At the DFT-HSE06 level, V_O with added Cl near the a-SiO$_{2}$/a-InGaZnO$_{4}$ interface (0.8 Å into the a-InGaZnO$_{4}$ from interface 1) (remark: one site in one model; a lower structure may be missing; not checked against measurements) shows a Cl binding energy at fixed charge state q = +2 (free-atom reference, positive = bound) of 1.03 eV, a Cl binding energy with E$_{F}$ at the valence band edge of a-InGaZnO$_{4}$ (free-atom reference, positive = bound) of 1.23 eV, an E$_{bind}$ of Cl (isolated-atom reference, positive = stable against loss of the atom), E$_{F}$ at mid-gap of amorphous InGaZnO$_{4}$ of 1.87 eV and an energy required to remove the Cl atom to a free atom, with the Fermi level at the CBM of amorphous InGaZnO$_{4}$ of 3.19 eV.